Computed values

## OH-terminated amorphous InGaZnO<sub>4</sub> (6.9 OH nm⁻²), N atom (in C11H24N3Zr; bonded to 2 C and Zr) of reacted ZrCp(NMe2)3 (turned into C11H24N3Zr (with H from the slab, on Ga and O)), areal coverage of 0.86 per square nanometer
r²SCAN ΔSCF on r²SCAN+rVV10 geometries results
remark: not checked against measurements; one small patch, and a learned potential made the glass; the surface is metastable, as it has a lower form; other products may be lower
ΔBE(N 1s) relative to N bound to 2 C and Zr in CpZr(NMe2)3 vapor: 0.51 eV
initial-state part of the N 1s shift (relative to N bonded to 2 C and Zr in gaseous ZrCp(NMe2)3): 1.38 eV
final-state (screening) part of the N 1s shift (relative to N bonded to 2 C and Zr in gaseous ZrCp(NMe2)3): -0.87 eV

## beta-Si<sub>3</sub>N<sub>4</sub>, carbon at an interstitial site, charge -2, on the N site with 3 Si at 1.73 to 1.74 Å, atom: N with 1 C at 1.50 Å and 3 Si at 1.76 to 2.05 Å, part of the defect
HSE06 ΔSCF on r²SCAN geometries results
remark: such values missed their lab check
N 1s core-level shift with respect to the site-averaged pristine bulk value: -2.33 eV

## wurtzite GaN [P63mc], Zr on Ga's site, charge +1, atom: N with 4 Ga at 1.96 to 1.99 Å, 3.1 Å from the defect
PBEsol ΔSCF on r²SCAN geometries results
remark: such values missed their lab check
N 1s BE shift vs. pristine crystal: 0.49 eV

## Si, substitutional carbon complexed with nitrogen at an interstitial site, charge -1, atom: N with 2 Si at 1.63 to 1.65 Å, part of the defect
PBEsol ΔSCF on r²SCAN geometries results
remark: such values missed their lab check; one k-point can split like atoms by about 0.3 eV
N 1s core-level shift with respect to N_Si in the -1 charge state: -2.11 eV

## Ru(0001), with a full layer of H in fcc hollows, N atom (bonded to H, 2 C and Hf) of intact adsorbed Hf(NMe2)4, coverage 0.99 per nm²
RPBE ΔSCF on r²SCAN+rVV10 geometries results
remark: not checked against measurements; partly dissociated, with a bond stretched by over 18%; a bond of the surface opens
N 1s XPS chemical shift vs. N bonded to 2 C and Hf in tetrakis(dimethylamido)hafnium vapor with the work function of the adsorbate-free surface added: 1.22 eV

## Si4O5N2 on Si(001), N atom (bonded to 2 Si at 1.63 Å with an angle of 116°; 0.0 Å from the defect's centre; 3.8 Å into the amorphous Si4O5N2 from the interface) at an N dangling bond (backed by two Si) (charge -1; 3.8 Å into the amorphous Si4O5N2 from the interface) in a stack
HSE06 ΔSCF results
remark: atoms' shifts narrowly missed their lab check; one small model of the interface
N 1s binding energy shift relative to the average inside the defect-free amorphous Si<sub>4</sub>O<sub>5</sub>N<sub>2</sub>: -3.45 eV

## bare RuAl(110), N atom (bonded to 2 C and Si, and to Ru of the surface; one of 2 alike) of intact adsorbed SiMe2(NMe2)2, coverage 1.00 per nm²
PBEsol ΔSCF on r²SCAN+rVV10 geometries results
remark: not checked against measurements; the hole is probably overscreened in this small cell
chemical shift of the nitrogen 1s binding energy relative to N with 2 C and one Si as neighbours in bis(dimethylamino)dimethylsilane vapour, with the surface's pre-adsorption work function added: 0.75 eV

## low quartz (SiO<sub>2</sub>), nitrogen dopant on an oxygen site complexed with hydrogen at an interstitial site, charge 0, atom: N with 1 H at 1.02 Å and 2 Si at 1.69 to 1.70 Å, part of the defect
PBEsol ΔSCF on r²SCAN geometries results
remark: such values missed their lab check
N 1s core-level shift with respect to N_O in the -1 charge state: 3.54 eV

## SiO<sub>2</sub>/Si<sub>3</sub>N<sub>4</sub> stack (structure 2), N atom (bonded to 2 Si at 1.62 to 1.63 Å with an angle of 127°; 0.0 Å from the defect's centre; 5.1 Å into the amorphous Si3N4 from the interface) at an N dangling bond (backed by two Si) (charge -1; 5.1 Å into the amorphous Si3N4 from the interface) in a stack
HSE06 ΔSCF results
remark: atoms' shifts narrowly missed their lab check; one small model of the interface
N 1s core-level shift relative to the same atom in the defect-free structure: -2.95 eV

## TiN(111) covered by 2/3 ML O + 1/3 ML OH, both on the N sites that continue the bulk lattice, N atom (in H5N2, which has no bond to the surface; bonded to 2 H and N; donating an H bond to O) of reacted N2H4 (turned into H5N2 (with H from the slab, with no bond to the surface)), areal coverage of 1.08 per square nanometer
RPBE ΔSCF on r²SCAN+rVV10 geometries results
remark: not checked against measurements; an idealized termination; other products may be lower; the hole is probably overscreened in this small cell; a charge-transfer final state, so the main line may lie higher
binding-energy shift ΔE<sub>B</sub> of the N 1s level from that of N bound to 2 H and one N in gaseous N<sub>2</sub>H<sub>4</sub> after addition of the adsorbate-free surface's work function φ: -1.27 eV

## bare Mo(110), N atom (in C2H6N; bonded to 2 C, and to 2 Mo of the surface) of the adsorbed product of the step Hf(NMe2)4 → Hf(NMe2)3* + NMe2*, coverage 0.89 per nm²
RPBE ΔSCF on r²SCAN+rVV10 geometries results
remark: not checked against measurements; the product may have lower forms
N 1s XPS chemical shift vs. N bonded to 2 C and Hf in tetrakis(dimethylamido)hafnium vapor with the work function of the adsorbate-free surface added: 0.06 eV

## bixbyite In<sub>2</sub>O<sub>3</sub> [Ia-3, #206], aluminum dopant on an indium site complexed with a nitrogen dopant on an oxygen site, charge +1, on the In site with 6 O at 2.13 to 2.23 Å, atom: N with 1 O at 1.60 Å, 1 Al at 1.93 Å and 2 In at 2.30 Å, part of the defect
PBEsol ΔSCF on r²SCAN geometries results
remark: such values missed their lab check
N 1s core-level shift with respect to N_O in the -1 charge state: 2.57 eV

## Si<sub>3</sub>N<sub>4</sub>/Al<sub>0.25</sub>Ga<sub>0.75</sub>N (polar faces), N atom (bonded to 1 Si at 1.84 Å, 1 Al at 1.91 Å and 2 Ga at 1.98 to 2.06 Å; 5.1 Å from the defect's centre; 0.7 Å into the Al0.25Ga0.75N from the interface at the N face (000-1) of Al0.25Ga0.75N) at an N vacancy (charge +2; spin moment 1 μB; 1.8 Å into the amorphous Si3N4 from the interface at the N face (000-1) of Al0.25Ga0.75N) in a stack
PBEsol ΔSCF on HSE06 geometries results
remark: atoms' shifts narrowly missed their lab check; one small model of the interface; the mean of any spin-split line; not converged with the cell's size
N 1s core-level shift relative to the mean binding energy inside defect-free Al<sub>0.25</sub>Ga<sub>0.75</sub>N: 1.14 eV

## bare m-ZrO<sub>2</sub>(-111) surface, N atom (in C6H18N3Zr; bonded to 2 C and Zr, and to Zr of the surface; N-C 1.46 to 1.47 Å, N-Zr 2.22 Å, N-surface Zr 2.37 Å) of reacted Zr(NMe2)4 (split into C6H18N3Zr (on O and Zr) and C2H6N (on Zr)), areal coverage of 0.75 per square nanometer
PBEsol ΔSCF on r²SCAN+rVV10 geometries results
remark: not checked against measurements; other products may be lower
N 1s CLS (reference: N coordinated to 2 C and 1 Zr in a free Zr(NMe2)4 molecule): 0.00 eV

## Al<sub>2</sub>O<sub>3</sub>/Al<sub>0.25</sub>Ga<sub>0.75</sub>N(0001) interface, N atom (bonded to 2 Al at 1.90 to 1.92 Å and 2 Ga at 1.96 to 1.97 Å; 6.1 Å into the Al0.25Ga0.75N from the interface at the N face (000-1) of Al0.25Ga0.75N) in a stack
HSE06 ΔSCF results
remark: atoms' shifts narrowly missed their lab check; one small model of the interface; the glass has partly ordered
core-level shift (CLS) of N 1s from its mean binding energy at interior sites of the Al<sub>0.25</sub>Ga<sub>0.75</sub>N: 0.00 eV

## α-Al<sub>2</sub>O<sub>3</sub> [R-3c, #167], nitrogen dopant on an oxygen site, charge +3, atom: N with 2 O at 1.49 to 1.51 Å and 3 Al at 2.09 to 2.27 Å, part of the defect
PBEsol ΔSCF on r²SCAN geometries results
remark: such values missed their lab check
N 1s core-level shift with respect to N_O in the -1 charge state: 8.48 eV

## bare W(110) slab, N atom (bonded to 2 C and Si, and to W of the surface; one of 2 alike) of intact adsorbed SiMe2(NMe2)2, areal coverage of 0.88 per square nanometer
RPBE ΔSCF on r²SCAN+rVV10 geometries results
remark: not checked against measurements; at best metastable, as a reacted form is lower
chemical shift of the nitrogen 1s binding energy relative to N with 2 C and one Si as neighbours in bis(dimethylamino)dimethylsilane vapour, with the surface's pre-adsorption work function added: 0.95 eV

## bare Cu(111) slab, N atom (bonded to 2 H, and to 2 Cu of the surface) of intact adsorbed NH2, areal coverage of 1.14 per square nanometer
RPBE ΔSCF on r²SCAN+rVV10 geometries results
remark: not checked against measurements
N 1s binding energy shift relative to N bonded to 3 H in gas-phase NH<sub>3</sub>, with the work function of the adsorbate-free surface added: -3.33 eV

## SiO<sub>2</sub>/GaN (polar faces), N atom (bonded to 3 Ga at 1.84 Å; 0.0 Å from the defect's centre; 1.0 Å into the GaN from the interface at the N face (000-1) of GaN) at an N dangling bond (backed by three Ga) (charge -1; 1.0 Å into the GaN from the interface at the N face (000-1) of GaN) in a stack
PBEsol ΔSCF on HSE06 geometries results
remark: atoms' shifts narrowly missed their lab check; one small model of the interface
N 1s core-level shift relative to the mean binding energy inside defect-free GaN: -1.83 eV
initial-state part of ΔE<sub>B</sub>(N 1s) w.r.t. the mean E<sub>B</sub> of interior sites in GaN with the defect absent: -1.98 eV
core-hole screening term in the nitrogen 1s photoemission shift from the mean line inside the GaN before the defect is introduced: 0.15 eV

## pristine CoSi<sub>2</sub>(111) terminated by a complete Si–Co–Si triple layer, N atom (bonded to 2 C and Ti, and to Si of the surface; one of 3 alike) of intact adsorbed Ti(NMe2)4, areal coverage of 0.91 per square nanometer
RPBE ΔSCF on r²SCAN+rVV10 geometries results
remark: not checked against measurements
N 1s core-level shift (CLS) from N bonded to 2 C and one Ti in an isolated TDMAT molecule, referred to the vacuum level by adding the adsorbate-free slab's work function: 1.20 eV

## hydroxylated wurtzite ZnO(0001) surface with 5.6 OH per nm² in bridge sites, N atom (in C6H18HfN3; bonded to 2 C and Hf, and to Zn of the surface; one of 2 alike) of the adsorbed product of the step O-H* + Hf(NMe2)4 → O-Hf(NMe2)3* + HNMe2, areal coverage of 0.92 per square nanometer
HSE06 ΔSCF on r²SCAN+rVV10 geometries results
remark: not checked against measurements; the slab has an unscreened polarization field; the product may have lower forms
shift of the nitrogen 1s binding energy from that of nitrogen bonded to 2 C and one Hf in tetrakis(dimethylamino)hafnium vapour: -2.07 eV

## clean NiSi(010) surface (indexed in Pnma with b as the shortest axis), N atom (bonded to 2 H and N, and to Si of the surface) of intact adsorbed N2H4, areal coverage of 0.89 per square nanometer
PBEsol ΔSCF on r²SCAN+rVV10 geometries results
remark: not checked against measurements; the thin slab distorts; the surface is metastable, as it has a lower form; at best metastable, as a reacted form is lower
binding-energy shift ΔE<sub>B</sub> of the N 1s level from that of N bound to 2 H and one N in gaseous N<sub>2</sub>H<sub>4</sub> after addition of the adsorbate-free surface's work function φ: 0.19 eV

## Ir(111), with a quarter layer of O in fcc hollows (2×2), N atom (bonded to 3 Si, and to Ir of the surface) of intact adsorbed trisilylamine, coverage 0.98 per nm²
r²SCAN ΔSCF on r²SCAN+rVV10 geometries results
remark: not checked against measurements; at best metastable, as a reacted form is lower
N 1s binding energy shift relative to N bonded to 3 Si in gas-phase SiH<sub>3</sub>(NSi<sub>2</sub>H<sub>6</sub>), with the work function of the adsorbate-free surface added: -0.21 eV
nitrogen 1s chemical shift (initial-state part, relative to nitrogen bonded to 3 Si in SiH<sub>3</sub>(NSi<sub>2</sub>H<sub>6</sub>) vapour, after adding the work function of the surface without adsorbates): 2.36 eV
N 1s binding-energy shift due to final-state effects, relative to nitrogen bonded to 3 silicon atoms in gaseous SiH<sub>3</sub>(NSi<sub>2</sub>H<sub>6</sub>), after adding the work function of the surface without adsorbates: -2.57 eV

## bare MgO(100), N atom (in C2H6N; bonded to 2 C, and to Mg of the surface) of the adsorbed product of the step SiMe3(NMe2) → SiMe3* + NMe2*, coverage 0.71 per nm²
r²SCAN ΔSCF on r²SCAN+rVV10 geometries results
remark: not checked against measurements; the product may have lower forms
N 1s CLS (reference: N bonded to 2 C and 1 Si in gaseous TMSDMA): -3.28 eV
initial-state N 1s binding-energy shift vs. N bound to 2 C and Si in gas-phase (dimethylamino)trimethylsilane (DMATMS): -2.14 eV
final-state (relaxation) part of the N 1s binding-energy shift vs N bound to 2 C and one Si in gaseous (dimethylamino)trimethylsilane: -1.14 eV

## Ge(100)-(2×1), with one H on each dimer atom, N atom (in C9H24HfN3; bonded to 2 C and Hf; one of 3 alike) of the adsorbed product of the step Ge-H* + Hf(NEtMe)4 → Ge-Hf(NEtMe)3* + HNEtMe, coverage 0.78 per nm²
PBEsol ΔSCF on r²SCAN+rVV10 geometries results
remark: not checked against measurements; the product may have lower forms
binding-energy offset of the N 1s photoemission line from that of N bonded to one Hf and 2 C in Hf(NMeEt)4 gas: -0.17 eV

## Si<sub>3</sub>N<sub>4</sub>/GaN (polar faces), N atom (bonded to 3 Si at 1.72 to 1.75 Å; 3.2 Å from the defect's centre; 3.3 Å into the amorphous Si3N4 from the interface at the Ga face (0001) of GaN) at an N vacancy (charge +1; 3.7 Å into the amorphous Si3N4 from the interface at the Ga face (0001) of GaN) in a stack
HSE06 ΔSCF results
remark: atoms' shifts narrowly missed their lab check; one small model of the interface; includes a wider rearrangement of the stack
N 1s core-level shift relative to the same atom in the defect-free structure: -0.03 eV

## monoclinic Ga<sub>2</sub>O<sub>3</sub>, fluorine dopant on an oxygen site complexed with a nitrogen dopant on an oxygen site, charge 0, on the O site with 3 Ga at 1.84 to 1.94 Å and the O site with 4 Ga at 1.87 to 2.07 Å, atom: N with 4 Ga at 1.88 to 1.97 Å, part of the defect
HSE06 ΔSCF on r²SCAN geometries results
remark: such values missed their lab check
N 1s core-level shift with respect to N_O in the -1 charge state: 0.77 eV

## hydroxylated (-111) surface of monoclinic HfO<sub>2</sub> with 2.3 terminal and 2.3 bridging OH groups per nm², N atom (bonded to 2 C and Si; accepting an H bond from O) of intact adsorbed SiH3(NiPr2), areal coverage of 0.76 per square nanometer
HSE06 ΔSCF on r²SCAN+rVV10 geometries results
remark: not checked against measurements
N 1s core-level shift with respect to gaseous SiH<sub>3</sub>(NiPr<sub>2</sub>) (its N bound to 2 C and Si): -0.62 eV

## monoclinic HfO2(010) between TiN(001) electrodes with 3.7 more O per nm², N atom (bonded to 1 N at 1.32 Å and 3 Ti at 1.93 to 2.00 Å; 2.5 Å from the defect's centre; 0.3 Å into the electrode from the electrode's outer plane) at interstitial O (2.3 Å into the electrode from the electrode's outer plane) in a stack
LAK ΔSCF on r²SCAN geometries results
remark: atoms' shifts narrowly missed their lab check; one small model of the interface; includes a wider rearrangement of the stack; atoms move off their sites
N 1s core-level shift relative to the same atom in the defect-free structure: 0.60 eV

## tetragonal rutile SnO<sub>2</sub>, nitrogen dopant on an oxygen site complexed with a tantalum dopant on a tin site, charge 0, atom: N with 1 Ta at 1.89 Å and 2 Sn at 2.06 to 2.09 Å, part of the defect
PBEsol ΔSCF on r²SCAN geometries results
remark: such values missed their lab check
N 1s core-level shift with respect to N_O in the -1 charge state: 0.84 eV

## ordered Hf<sub>0.5</sub>Zr<sub>0.5</sub>O<sub>2</sub> [Pc, #7], nitrogen at an interstitial site, polar orthorhombic phase, Hf and Zr in alternate (001) planes, charge -1, on the O site with 2 Zr at 2.04 to 2.16 Å and 1 Hf at 2.13 Å, atom: N with 1 O at 1.48 Å, 2 Zr at 2.09 to 2.19 Å and 1 Hf at 2.15 Å, part of the defect
r²SCAN ΔSCF results
remark: such values missed their lab check
N 1s core-level shift with respect to N_O in the -1 charge state: 2.26 eV
N 1s BE shift due to initial-state effects, relative to the N-on-O defect at q = -1: 1.90 eV
final-state relaxation contribution to the N 1s BE shift (reference: N on the O sublattice at charge -1): 0.36 eV

## AlN (aluminum nitride), gallium dopant on an aluminum site complexed with a nitrogen vacancy, charge +1, atom: N with 3 Al at 1.88 to 1.90 Å and 1 Ga at 1.96 Å, 2.0 Å from the defect
PBEsol ΔSCF on r²SCAN geometries results
remark: such values missed their lab check
N 1s BE shift vs. pristine crystal: 0.45 eV